[r²SCAN] thallium substituted into the Σ9 (221)[1-10] symmetric tilt grain boundary of fcc gold, one Tl atom per 0.51 nm² of boundary, pulled along its normal at 0 K with the lateral lattice held, 76-site bicrystal 5.8 Å across at its narrowest with boundaries 13 Å apart (remark: not checked against measurements; a rearranged structure's, as it gave way in part first, so it may depend much on the loading steps; usually a few % past an instability): ideal tensile strength σ_max (peak normal stress) = 7.0 GPa
[r²SCAN] silicon carbide in F-43m, in tension along [211], other stresses relaxed (remark: this method missed its lab check): theoretical tensile strength, taken at the first true-stress peak = 50.9 GPa, normalised ideal strength σid/E = 0.104
[r²SCAN] Re in P63/mmc, in tension along [2-1-10], other stresses relaxed (remark: this method missed its lab check; in r2SCAN the structure is unstable, or nearly so, even before it's strained; the structure may change to another form before the highest stress; earlier instabilities weren't tested): theoretical tensile strength, taken at the first true-stress peak = 21.0 GPa, normalised ideal strength σid/E = 0.044
[rev-vdW-DF2] tungsten disulphide in P63/mmc, 2H polytype, in tension along [2-1-10], other stresses relaxed (remark: the same calculation in r2SCAN+rVV10 missed its lab check; the structure may change to another form before the highest stress): theoretical tensile strength, taken at the first true-stress peak = 19.4 GPa
[RPBE] TiN in Fm-3m, ordered alloy with W on 1 of 8 Ti sites, neutral Ti7WN8 cell of symmetry Fm-3m, in tension along [100], other stresses relaxed (remark: not checked against measurements; earlier instabilities weren't tested; the pure host has one before its peak): theoretical tensile strength, taken at the first true-stress peak = 28.1 GPa, engineering strain at the peak of the tensile stress–strain curve = 12.5 %
[RPBE] vanadium aluminum carbide in P63/mmc, MAX-phase structure, in tension along [2-1-10], other stresses relaxed (remark: the same calculation in r2SCAN missed its lab check; in r2SCAN an instability sets in before the peak): theoretical tensile strength, taken at the first true-stress peak = 30.8 GPa
[PBEsol] the Σ7 (321)[-111] symmetric tilt grain boundary in fcc Cu, pulled along its normal at 0 K with the lateral lattice held, 50-site bicrystal 4.4 Å across at its narrowest with boundaries 12 Å apart, 450 eV cutoff (remark: not checked against measurements; usually a few % past an instability): ideal tensile strength σ_max (peak normal stress) = 17.7 GPa
[RPBE] pentatitanium trisilicide in P63/mcm, Mn5Si3-type structure, in tension along [0001], other stresses relaxed (remark: the same calculation in r2SCAN missed its lab check; in r2SCAN an instability sets in before the peak): theoretical tensile strength, taken at the first true-stress peak = 22.8 GPa